Calculated properties

formula & case & method & remark & isotropic ⁶⁹Ga hyperfine interaction A$_{iso}$ [MHz] & ⁶⁹Ga hyperfine tensor eigenvalue closest to zero [MHz] & gallium-69 principal hyperfine parameter A of intermediate magnitude [MHz] & largest-magnitude principal value of the ⁶⁹Ga hyperfine tensor [MHz] \\
\hline
a-In-Ga-O (cation ratio In:Ga = 1:1) & Ga atom (neighbours O at 1.87, 1.88, 1.88, 1.93 and 2.11 Å; nearest metal Ga at 3.12 Å; 5.09 Å from the defect) at an O vacancy with one H 3.4 Å away (charge 0; as H on metal; the missing O was bonded to 3 In and 1 Ga; the metals nearest to the vacant site are In at 1.6 Å, Ga at 2.2 Å, In at 2.3 Å, In at 3.3 Å and Ga at 3.6 Å) & LAK on r2SCAN geometries & not checked against measurements; a learned potential made the glass; the isotropic part lacks core polarization; this form is never the stable one in HSE06 & 25.0 & 23.0 & 23.3 & 28.8 \\